Q: What does r2SCAN meta-GGA give for hexagonal LaThAg₄ (P6/mmm) (superlattice with a 2 + 2 repeat)?
A: The bulk modulus B is 68 GPa.